Relaxed structures from a DFT study of Al on Hf's site next to F on O's site in HfZrO4 (Pc); polar orthorhombic phase, Hf and Zr in alternate (001) planes, on the O site with 2 Hf and 1 Zr at a mean 2.11 Å

They can include metastable forms, forms that only their symmetry keeps from distorting, and reference structures, such as a clean host or a free molecule. Many lattices were held, and may come from another functional. Learned potentials proposed many of the starting structures, and made any amorphous part.

A supercell with the defect (1 Al, 1 F, 23 Hf, 95 O and 24 Zr atoms, charge +1, net moment 1 μB), relaxed in HSE06:
144
Lattice="-5.2731 -10.1022 5.0861 -5.25 5.0511 -10.1482 5.2808 -5.0511 -10.1641" pbc="T T T"
Zr -0.125 -1.188 -17.77
O -1.373 -4.832 -16.485
O -1.394 0.175 -16.518
O -0.7 -2.186 -15.951
Hf -2.365 -6.11 -15.176
Hf 0.226 -3.849 -15.237
Hf -2.435 -1.177 -15.232
Al -5.003 -9.11 -14.951
O -1.161 -4.855 -13.966
O -3.809 -0.174 -13.964
O -1.176 0.176 -13.984
O -3.782 -5.2 -13.941
O -4.522 -7.909 -13.592
O -1.904 -7.223 -13.448
O -4.551 -2.859 -13.439
O 0.728 -2.849 -13.444
O -1.918 -2.169 -13.43
Zr -2.763 -8.903 -12.682
Zr -5.373 -6.278 -12.68
Zr -0.131 -6.241 -12.677
Zr 2.491 -3.888 -12.71
Zr -2.775 -3.832 -12.654
Zr -0.14 -1.175 -12.692
Zr -2.792 1.202 -12.692
O 3.732 -4.973 -11.507
O -4.028 -10.276 -11.397
O -1.405 -9.921 -11.408
O -4.048 -5.221 -11.399
O 1.175 -5.209 -11.41
O -1.425 -4.873 -11.408
O -4.034 -0.162 -11.406
O -1.41 0.197 -11.413
O -3.38 -7.868 -10.941
O -5.977 -7.271 -10.885
O -0.732 -7.258 -10.891
O 1.981 -2.851 -10.883
O -3.359 -2.835 -10.875
O -5.985 -2.202 -10.874
O -0.707 -2.202 -10.896
O -3.373 2.26 -10.909
Hf 0.195 -8.914 -10.169
Hf 2.814 -6.219 -10.166
Hf -2.438 -1.165 -10.151
Hf -2.434 -11.276 -10.138
Hf -5.069 -8.932 -10.134
Hf -2.453 -6.224 -10.147
Hf -5.083 -3.876 -10.141
Hf 0.18 -3.871 -10.146
Hf -5.08 1.178 -10.141
O 4.146 -4.874 -8.976
O -3.796 -10.271 -8.871
O -1.168 -9.921 -8.889
O -3.822 -5.227 -8.881
O 1.459 -5.222 -8.891
O -6.465 -4.873 -8.881
O -1.179 -4.88 -8.889
O -3.814 -0.176 -8.89
O -6.455 0.173 -8.877
O -1.183 0.174 -8.891
O 0.724 -7.922 -8.365
O -1.921 -7.254 -8.369
O -7.169 -7.238 -8.36
O 0.733 -2.849 -8.383
O -1.916 -2.191 -8.368
O -1.873 -12.289 -8.32
O -4.532 -7.923 -8.348
O 3.35 -7.221 -8.346
O -4.556 -2.87 -8.342
O -7.188 -2.194 -8.333
O -4.546 2.179 -8.347
Zr -0.105 -11.278 -7.682
Zr -8.046 -3.913 -7.653
Zr -2.762 -8.931 -7.575
Zr 2.491 -8.895 -7.62
Zr -5.413 -6.248 -7.601
Zr -0.153 -6.246 -7.609
Zr -2.783 -3.864 -7.598
Zr 2.493 -3.875 -7.623
Zr -5.409 -1.191 -7.596
Zr -0.155 -1.193 -7.605
Zr -2.775 1.179 -7.611
O 1.225 -10.354 -6.307
O -4.058 -10.28 -6.31
O -1.396 -10.093 -6.319
O -4.058 -5.231 -6.324
O 1.215 -5.245 -6.333
O -6.718 -4.861 -6.327
O -1.418 -4.898 -6.332
O -4.034 -0.173 -6.335
O -1.403 0.179 -6.339
O -9.412 -5.03 -6.224
O -3.349 -7.919 -5.793
O 1.915 -7.928 -5.805
O -0.746 -7.317 -5.84
O -5.99 -7.235 -5.79
O -3.36 -2.851 -5.799
O 1.91 -2.866 -5.817
F -8.522 -2.762 -5.822
O -5.994 -2.18 -5.78
O -0.731 -2.218 -5.83
O -3.336 2.204 -5.794
O -0.589 -12.646 -5.727
Hf -5.097 -8.91 -5.063
Hf 0.19 -8.94 -5.057
Hf -2.455 -6.233 -5.064
Hf -5.082 -3.862 -5.06
Hf 0.182 -3.869 -5.06
Hf -2.437 -1.183 -5.065
Hf -2.508 -11.286 -4.998
Hf -7.729 -6.21 -5.047
O -3.82 -10.27 -3.798
O -1.165 -9.964 -3.811
O -9.098 -5.216 -3.779
O -3.826 -5.228 -3.807
O -6.462 -4.862 -3.802
O -1.191 -4.892 -3.815
O -3.826 -0.187 -3.813
O -1.179 0.178 -3.829
O -4.562 -7.921 -3.261
O -7.195 -7.227 -3.274
O -1.921 -7.247 -3.282
O -4.558 -2.871 -3.27
O 0.698 -2.855 -3.279
O -1.912 -2.192 -3.292
O -1.924 -12.28 -3.243
Zr -2.774 -8.911 -2.506
Zr -5.419 -6.235 -2.525
Zr -0.152 -6.231 -2.527
Zr -2.777 -3.86 -2.533
Zr -0.161 -1.142 -2.469
O -1.414 -9.935 -1.254
O -1.418 -4.873 -1.253
O -4.049 -10.293 -1.241
O -4.047 -5.235 -1.246
O -3.351 -7.914 -0.717
O -5.985 -7.246 -0.706
O -3.372 -2.843 -0.737
O -0.735 -2.21 -0.71
Hf -2.456 -11.3 -0.008
Hf -5.095 -8.931 0.003
Hf -2.452 -6.234 0.011
O -3.831 -10.31 1.296
O -3.838 -5.232 1.277
O -4.531 -7.915 1.787
